First-principles data

PET-OMAD-S (machine-learned potential) run on Pb2S3SeSn2 (space group R3m, no. 160) (remark: without LO-TO splitting) finished: highest zone-center phonon = 216 cm-1
r2SCAN meta-GGA run on TiNbTaC3 (space group Imm2) finished: volume = 10.9 Å³/atom
BEEF-vdW run on Fe2O3 (space group R-3c, no. 167) finished: density of states within about 0.4 eV of the Fermi level = 0.756 states/eV per atom, spin polarisation near the Fermi level = -82.85 %, largest spin moment on one atom = 0.948 μB [experimental value: ordered moment = 5 μB (α, corundum, for Fe)]
rSCAN run on LaCu5 (space group F-43m) finished: density of states within about 0.2 eV of the Fermi level = 0.481 states/eV per atom
r2SCAN meta-GGA run on O2Sn (space group C2/m, no. 12) finished: static dielectric constant = 8.2 [experimental value: O2Sn (cassiterite, P42/mnm): static permittivity = 14 (natural mineral, dielectric-liquid separation method)]
r2SCAN+D3(BJ) run on In2Bi2Se5 (space group P-3m1), -3% biaxial strain in the (0001) plane (remark: without LO-TO splitting) finished: highest zone-center phonon = 186 cm-1
r2SCAN meta-GGA run on In4AlPAs4 (space group R3m), -3% uniaxial strain along [11-20] finished: calculated smallest direct gap = 0.466 eV
HSE06 hybrid DFT run on AuSbSr (space group P-6m2, no. 187), uniaxial [11-20] strain of +1.6% finished: density of states within about 0.2 eV of the Fermi level = 0.069 states/eV per atom, energy relative to the unstrained cell = 2.303 meV/atom, uniaxial stress, positive in tension = 1.654 GPa